First-principles data

According to HISS, the point defect Cd_Ga in a sheet of BiSb2GaSe6 (1-in-4 replacement) has a calculated widest band gap in the vicinity of the Fermi level of 1.115 eV and a max. atomic spin moment ms of 0.072 μ_B.